Simulation summary

Formula & Space group & Functional & Remark & ΔE$_{f}$ [eV per atom] \\
\hline
PdHfGe & P$\bar{6}$m2 & hybrid DFT (HSE06) & doubtful: it includes the strain energy of another functional's geometry & -0.85 \\
VBa$_{2}$O$_{4}$ & I4/mmm & rMS-RPBEl & - & -2.58 \\
AlGa$_{4}$AuSb$_{6}$ & P3m1 & hybrid DFT (HSE06) & doubtful: it includes the strain energy of another functional's geometry & -0.16 \\
Pt2ZnGa2 & P-3m1 & r2SCAN+D3(BJ)-ATM+SOC & - & -0.60 \\
Sn$_{4}$PdPt & P4/mmm & DFT (r2SCAN) & - & -0.39 \\
ordered In$_{0.5}$Al$_{0.25}$Ga$_{0.25}$S$_{0.5}$Se$_{0.5}$ & Pm & r2SCAN+rVV10 & doubtful: it includes the strain energy of another functional's geometry & -0.73 \\
YSeF & P6$_{3}$mc & PBEsol+D3(BJ) & - & -2.80 \\
ordered In$_{1.5}$Ga$_{0.5}$O$_{3}$ & R3 & DFT (r2SCAN) & - & -1.87 \\
ordered SnS$_{0.5}$Te$_{0.25}$Se$_{0.25}$ & Pm & SCAN & doubtful: it includes the strain energy of another functional's geometry & -0.36 \\
Sc$_{2}$Te$_{2}$S & R$\bar{3}$m & vdW-DF-C09 & - & -1.58 \\
AgNiTi$_{2}$ & P4mm & DFT-PBEsol & - & -0.19 \\
MnCuCaGe$_{2}$ & I$\bar{4}$m2 & LAK & doubtful: it includes the strain energy of another functional's geometry & -0.35 \\
ordered GaP$_{0.2}$As$_{0.4}$Sb$_{0.4}$ & R3m & DFT (r2SCAN) & - & -0.32 \\
AlRhMoNb & P4mm & hybrid DFT (HSE06) & doubtful: it includes the strain energy of another functional's geometry & -0.46 \\
ZnCuTi$_{4}$ & P4/mmm & PET-OMat-S (machine-learned potential) & - & -0.15 \\
AuPd$_{4}$ & Immm & PET-OMAD-S (machine-learned potential) & - & -0.03 \\
Ag$_{7}$P & Fm$\bar{3}$m & DFT (r2SCAN) & - & 0.12 \\
NiRuCoAl & Pmmm & DFT (LDA) & doubtful: it includes the strain energy of another functional's geometry & -0.21 \\
TiMgNa$_{2}$Te$_{4}$ & P2/m & SCAN+rVV10 & doubtful: it includes the strain energy of another functional's geometry & -0.90 \\
ordered HfSi$_{0.5}$Ge$_{0.5}$ & Pmn2$_{1}$ & SCAN+rVV10 & - & -0.78 \\
NbK$_{2}$SbO$_{6}$ & Fm$\bar{3}$m & DFT (LDA) & doubtful: it includes the strain energy of another functional's geometry & -2.44 \\
WTiNaKN$_{4}$ & I$\bar{4}$ & MACE-MPA-0 (machine-learned potential) & - & -0.83 \\
ordered Hf$_{0.5}$Ti$_{0.5}$Ta$_{2}$ & F$\bar{4}$3m & PET-OMat-S (machine-learned potential) & - & 0.17 \\
GaTi$_{5}$ & Cmmm & AM05 & - & -0.22 \\
Pt$_{4}$V$_{3}$Hf & I4mm & DFT-PBEsol & - & -0.48 \\
MoNb$_{5}$ & Cmmm & MACE-MPA-0 (machine-learned potential) & - & -0.04 \\
AgYSe$_{2}$ & P$\bar{4}$2$_{1}$m & optB88-vdW & - & -1.34 \\
InFe$_{2}$Mn & Fm$\bar{3}$m & DFT (r2SCAN) & not the ground state & 0.26 \\
Al$_{2}$IrPt & I$\bar{4}$m2 & vdW-DF & - & -0.77 \\
AuPtLa$_{2}$ & P4/mmm & PET-OMat-S (machine-learned potential) & - & -0.93 \\
PdRhAs & P4/nmm & SOGGA11 & - & -0.54 \\
HgCsBrICl & P2$_{1}$/m & LAK & doubtful: it includes the strain energy of another functional's geometry & -1.23 \\